DFT results

At the HSE06 level, YIn2BiSeS3 in Pm, no. 6 (remark: doubtful: the cells may differ in a second way, such as a distortion that only some of them made, so their differences needn't come from the stated change) shows a calculated band gap of 1.3 eV.

At the DD-r2SCANH+SOC level, Rb2CaCl2I2 in I4/mmm, no. 139 shows a calculated band gap of 6.5 eV.

According to HSE06, Pb3ZnTe4 in C2/m (on the lattice of Pb3CdTe4) has a calculated band gap of 0.6 eV.

According to HSE06, TiNb2 in Cmmm, no. 65 has a calculated band gap of 0.0 eV.

At the HSE06 level, Mg2Au2AlGa in P-4m2, no. 115 shows a calculated band gap of 0.0 eV.

According to HISS+SOC, Cd5HgS4Se2 in C2, no. 5 has a calculated band gap of 1.7 eV.

At the HSE06 level, CsK2BiF6 in R3, no. 146 shows a calculated band gap of 6.3 eV.

At the HSE06 level, ZnAl5 in P-1, no. 2 shows a calculated band gap of 0.0 eV.

At the HSE06+D3(BJ) level, As2Se3 in C2/m, no. 12 (-3% strain applied along the [100] axis) shows a calculated band gap of 0.8 eV. Measurements on unstrained As2Se3 (amorphous) find an optical gap of 1.8 eV (bulk glass).

At the HSE06 level, ordered Hg0.2Zn0.8S in I-4m2, no. 119 shows a calculated band gap of 2.3 eV.

At the LDA (VWN) level, SbSeCl in P2_1/m, no. 11 shows a calculated band gap of 0.7 eV.

At the DD-r2SCANH+SOC level, zinc-blende GaN (shear strain of +1.5% between the [110] and [001] directions) shows a calculated band gap of 3.4 eV. As measured, unstrained GaN (zincblende, F-43m) has a band gap of 3.27 eV (direct).

At the BLYP level, cubic BAs in F-43m shows a calculated band gap of 1.5 eV. Measurements on BAs (F-43m) find a band gap of 1.82 eV (zincblende).

According to SOGGA11-X, Li2Be2PAs in P-6m2, no. 187 has a calculated band gap of 3.5 eV.

At the mTASK level, trigonal AgC2N3 in P3_121, no. 152 (+1% strain applied along the [1-100] axis) shows a calculated band gap of 4.7 eV.

According to r2SCAN0, K3GeSe3 in C2/m (-3.6% biaxial strain in the (010) plane) has a calculated band gap of 3.8 eV.